* LiAlS2 (lithium aluminum disulfide) (space group R-3m): RPA@r²SCAN enthalpy of formation -1.37 eV/atom